DFT results

HSE gives the (001) V3AgO8 surface [#11] (outermost layer O, subsurface V, from the bulk band edges) an electron affinity of 6.38 eV.

HSE predicts that the (120) Cu2AgPS4 surface [#31] (outermost layer CuS, subsurface Ag, S and 2 S, from the bulk band edges) has an electron affinity of 3.36 eV.

r²SCAN+rVV10 predicts that the (010) surface of C14H28Cu2O20 [P-1] (ending in HO (out of H2O) over H (out of H2O) and H, from the bulk band edges) has an electron affinity of 4.17 eV.

r²SCAN predicts that the (0001) AlZnLa3S7 surface [#173] (outermost layer S (out of 4 S), subsurface 3 La, from the bulk band edges) has an electron affinity of 2.55 eV.

HSE predicts that the (001) NiBa2F6 surface [#139] (outermost layer half a layer of Ba, subsurface 2 F, from the bulk band edges) has an electron affinity of -1.74 eV.

HSE gives the (10-1) V2Mg2CuO8 surface [#14] (outermost layer O, subsurface O and O, from the bulk band edges) an electron affinity of 5.00 eV.

HSE gives the (100) surface of Ga8SbAs7 [F-43m] (ending in half a plane of Ga over SbAs3, from the bulk band edges) an electron affinity of 3.93 eV.

HSE gives the (010) Cu3La8O16 surface [#1] (outermost layer O, subsurface LaO, from the bulk band edges) an electron affinity of 3.18 eV.

r²SCAN gives the (102) tetragonal WO3 surface [#130] (outermost layer O, subsurface O and W, from the bulk band edges) an electron affinity of 7.62 eV. As measured, WO3 (P21/c) has an electron affinity of 6.4 eV.

r²SCAN gives the (001) AlIn2P3 surface [#119] (outermost layer half a layer of In, subsurface P and In, from the bulk band edges) an electron affinity of 2.80 eV.

HSE gives the (001) MoK2OCl5 surface [#62] (outermost layer Cl, subsurface OCl and Cl, from the bulk band edges) an electron affinity of 4.39 eV.

r²SCAN gives the (101) W2CuBiO8 surface [#2] (outermost layer O, subsurface O and O, from the bulk band edges) an electron affinity of 4.19 eV.

r²SCAN predicts that the (111) Cu2YO4 surface [#15] (outermost layer O, subsurface YO, from the bulk band edges) has an electron affinity of 4.82 eV.

r²SCAN+U gives the (010) surface of VOF2 [P1] (ending in 2 O over VF, from the bulk band edges) an electron affinity of 6.52 eV.

HSE gives the (100) sarcopside-type Ni3P2O8 surface [#14] (outermost layer O, subsurface NiPO2, from the bulk band edges) an electron affinity of 3.84 eV.

HSE gives the (101) AlMg2AgTe4 surface [#121] (outermost layer half a layer of Ag, subsurface Te, from the bulk band edges) an electron affinity of 3.24 eV.

HSE gives the (01-12) Hf7Ca2O16 surface [#148] (outermost layer O, subsurface O and Hf, from the bulk band edges) an electron affinity of 1.10 eV.

HSE predicts that the (010) Cd4OS3 surface [#31] (outermost layer Cd2S2, subsurface CdO, from the bulk band edges) has an electron affinity of 5.06 eV.

HSE gives the (11-20) Mn3La11C18 surface [#148] (outermost layer half a layer of La, subsurface 3 C, from the bulk band edges) an electron affinity of 1.67 eV.

HSE predicts that the (100) surface of ZrCuSiAs-type LaMnAsO [P4/nmm] (ending in LaMnAsO over LaMnAsO, from the bulk band edges) has an electron affinity of 2.29 eV.

HSE gives the (101) Ga2Se3 surface [#109] (outermost layer half a layer of Ga, subsurface 3 Se, from the bulk band edges) an electron affinity of 2.84 eV.

r²SCAN predicts that the (110) stannite-type InZn2CuSe4 surface (outermost layer Se, subsurface 2 Zn, from the bulk band edges) has an electron affinity of 4.65 eV.

HSE predicts that the (010) SnAg2TeS2 surface [#44] (outermost layer Ag, subsurface S, from the bulk band edges) has an electron affinity of 4.74 eV.

HSE predicts that the (11-20) SnCr2ZnO6 surface [#146] (outermost layer O, subsurface O, O and ZnCr2Sn, from the bulk band edges) has an electron affinity of 3.68 eV.

r²SCAN gives the (101) α-CsHF2 surface [#140] (outermost layer half a layer of Cs, subsurface F, from the bulk band edges) an electron affinity of -0.18 eV.

HSE gives the (010) Sn3TiO8 surface [#71] (outermost layer 2 O, subsurface TiSn3O4, from the bulk band edges) an electron affinity of 5.27 eV.

r²SCAN predicts that the (01-12) V2Ba3O8 surface [#166] (outermost layer O, subsurface Ba, from the bulk band edges) has an electron affinity of 1.89 eV.

r²SCAN+rVV10 predicts that the (01-1) surface of C2H16N4O18P2U2 [P-1] (ending in O over OHN, from the bulk band edges) has an electron affinity of 5.03 eV.

HSE gives the (10-1) C16H12CdCl2N4O2 surface [#15] (outermost layer H, subsurface H (out of CH), half a layer of C, C (out of CH), H (out of CH), half a layer of C, C (out of CH), H and C, from the bulk band edges) an electron affinity of 1.83 eV.

r²SCAN+U gives the (001) Nb2NiO6 surface [#136] (outermost layer half a layer of NiO2, subsurface NbO2, from the bulk band edges) an electron affinity of 3.74 eV.

r²SCAN+rVV10 predicts that the (010) C4H7InO5 surface [#63] (outermost layer 2 H (out of C2H2), subsurface 2 C (out of C2H2), 4 H, H, 2 C, 4 O, O, 2 H (out of C2H2), 2 In, 2 C (out of C2H2) and 4 H, from the bulk band edges) has an electron affinity of 0.94 eV.

HSE predicts that the (114) ordered BeTe0.75Se0.25 surface [#115] (outermost layer Be4Te3Se, subsurface Be4Te3Se, from the bulk band edges) has an electron affinity of 3.11 eV.